DFT results

PET-MAD-S 1.6 (machine-learned potential) gives Li3Zn (I4/mmm) an energy of formation of -0.09 eV/atom. LDA predicts that Si7C3Ge4 (R3m) (remark: doubtful: it includes the strain energy of another functional's geometry) has an energy of formation of 0.33 eV/atom. GGA-PBEsol predicts that Ba3Al2In2 (Immm) has an energy of formation of -0.29 eV/atom. PBE+U predicts that Fe3Ag2TeO8 (P-1) has an energy of formation of -1.29 eV/atom. r2SCAN+rVV10 gives GaB3N2P2 (P3m1) (remark: doubtful: it includes the strain energy of another functional's geometry) an energy of formation of 0.06 eV/atom. PBE+U gives TbGd4Tl3 (I4/mcm) an energy of formation of -0.30 eV/atom. SevenNet-l3i5 (machine-learned potential) predicts that GeSb2S4 (I-4m2) has an energy of formation of -0.15 eV/atom. PET-OMAD-S (machine-learned potential) gives BaAu5 (P6/mmm) an energy of formation of -0.42 eV/atom.